Simulation summary

DFT (r2SCAN) predicts that monoclinic KAgPCl₆ (#5) (remark: without LO-TO splitting) has a highest phonon wavenumber at q = 0 (without LO–TO splitting) of 388 cm^-1. MACE-MPA-0 (machine-learned potential) gives monoclinic Zn₃CdSSeTe₂ (#8) a mean atomic volume of 27.3 A^3/atom. DFT (PBEsol) predicts that cubic Ba₂TiSnO₆ (#225) (remark: without LO-TO splitting) has a highest phonon wavenumber at q = 0 (without LO–TO splitting) of 751 cm^-1. DFT (r2SCAN) gives orthorhombic MnFe₂Al₃ (#65) a density of states within about 0.4 eV of the Fermi energy of 0.422 states/eV per atom and a largest on-site spin moment of 3.158 Bohr magnetons. DFT-LDA gives trigonal magnesium germanium nitride (#156) a K0 of 148 GPa. DFT (PBEsol) predicts that rhombohedral Sb₆WO₁₂ (#148) has a mh* (harmonic average over directions) of 1.117 m0, a polycrystalline shear modulus in the Voigt-Reuss-Hill approximation of 17.01 GPa, an aggregate Young's modulus Y (VRH) of 43.46 GPa, a C11 of 48.51 GPa, a C12 of 20.09 GPa and a C13 of 13.80 GPa. rMS-RPBEl predicts that CaCO3 (Imm2) has a ΔHf of -2.10 eV/atom. Experiment gives CaCO3 (limestone (calcite), R-3c) a formation enthalpy of -1206.9 kJ/mol, or -2.5017 eV/atom (298.15 K). hybrid DFT (HSE06) predicts that CsPbCO3F (P-6m2) (+1.5% biaxial strain in the (0001) plane) has a strain perpendicular to the (0001) plane of -1.039 %. MACE-MPA-0 (machine-learned potential) predicts that orthorhombic NaTl₃Br₄ (#65) (uniaxial strain ∥ [010]: +3%) has a mean atomic volume of 36.9 A^3/atom. WC gives rhombohedral LaNiZnGe (#160) a density of states within about 0.2 eV of the Fermi energy of 0.675 states/eV per atom and an average vF of 3.626 10⁵ m/s. hybrid DFT (HSE06) predicts that orthorhombic GdPd₂In (#71) has a net magnetic moment μ of 1.84 μ_B/atom. DFT (PBEsol) predicts that cubic ZrFe₄Pd (#216) has a C44 of 110.3 GPa, a largest on-site spin moment of 1.965 Bohr magnetons, a Poisson's ratio (Voigt–Reuss–Hill average) of 0.273, an isotropic aggregate VP of 5.845 km s⁻¹, a transverse acoustic velocity vT in polycrystalline form of 3.267 km s⁻¹ and a Debye temperature from elastic wave velocities of 460.8 K. DFT (r2SCAN) gives hexagonal TiAlB₄ (#191) (1/1 superlattice) a ΔHf of -0.52 eV/atom. PET-OMat-S (machine-learned potential) predicts that orthorhombic In₄PAs₃ (#25) has an isotropic average of the lattice thermal conductivity tensor at 300 K of 22.32 W/(m·K) and an average κL at 300 K (isotopically pure) of 22.36 W/(m·K). DFT (r2SCAN) predicts that tetragonal YLaRu₂Sn₂ (#99) has a ΔHf of -0.61 eV/atom. PET-OMAD-S (machine-learned potential) predicts that rhombohedral TlAlPAs (#160) has a polycrystalline shear modulus in the Voigt-Reuss-Hill approximation of 29.42 GPa, an aggregate Young's modulus Y (VRH) of 75.97 GPa, a C11 of 107.2 GPa, a C12 of 41.35 GPa, a C13 of 32.77 GPa and a C33 of 117.3 GPa.